{"compound": "hexagonal Mg-Y-Zn compound MgYZn4", "space_group": "P6/mmm", "system": "Sn_Mg, 1 out of 6", "method": "PBEsol", "density of states within about 0.4 eV of the Fermi level [states/eV per atom]": 0.421}
{"compound": "tetragonal Hf-Zr-Mo-Rh compound HfZrMoRh", "space_group": "P4mm", "method": "r2SCAN", "density of states within about 0.4 eV of the Fermi level [states/eV per atom]": 0.753}
{"compound": "Sc4PSe2S", "space_group": "P2/m", "system": "neutral Sc vacancy (next to 2 P, 1 S and 3 Se), 32-atom cell", "method": "HSE06", "density of states within about 0.4 eV of the Fermi level [states/eV per atom]": 0.328}
{"compound": "monoclinic La2Ru2Ir2As3P", "space_group": "C2", "method": "r2SCAN", "density of states within about 0.4 eV of the Fermi level [states/eV per atom]": 0.483}
{"compound": "trigonal magnesium lanthanum nickel silicide (MgLaNi2Si2)", "space_group": "P-3m1", "method": "r2SCAN+SOC", "density of states within about 0.4 eV of the Fermi level [states/eV per atom]": 0.572}
{"compound": "cubic barium scandium lead oxide (Ba2ScPbO6)", "space_group": "Fm-3m", "system": "neutral V_Ba, supercell of 30 atoms", "method": "PBEsol", "density of states within about 0.4 eV of the Fermi level [states/eV per atom]": 0.891}
{"compound": "rhombohedral Sc-Rh-Ni-Zn compound Sc4RhNi2Zn", "space_group": "R-3m", "system": "Ru_Rh, 1 out of 4", "method": "AM05", "density of states within about 0.4 eV of the Fermi level [states/eV per atom]": 0.674}
{"compound": "orthorhombic titanium molybdenum sulfide (TiMo3S8)", "space_group": "Pmm2", "method": "OFR2", "density of states within about 0.4 eV of the Fermi level [states/eV per atom]": 0.297}
{"compound": "trigonal lanthanum platinum aluminum boride (La3Pt9AlB2)", "space_group": "P-3m1", "system": "Lu_La (6-fold site), 1 out of 6", "method": "HSE06", "density of states within about 0.4 eV of the Fermi level [states/eV per atom]": 0.222}
{"compound": "orthorhombic tantalum tungsten molybdenum selenide (TaWMo2Se8)", "space_group": "Imm2", "system": "Al_Mo, 1 out of 4", "method": "rVV10", "density of states within about 0.4 eV of the Fermi level [states/eV per atom]": 0.593}
{"compound": "monoclinic Cu2GeSTe2", "space_group": "Cm", "system": "neutral V_Ge, supercell of 30 atoms", "method": "PBEsol", "density of states within about 0.4 eV of the Fermi level [states/eV per atom]": 0.460}
{"compound": "orthorhombic Ba-Ir-Sn compound BaIr2Sn2", "space_group": "Cmme", "system": "Pt_Ir (4-fold site), 1 out of 12", "method": "LDA", "density of states within about 0.4 eV of the Fermi level [states/eV per atom]": 0.649}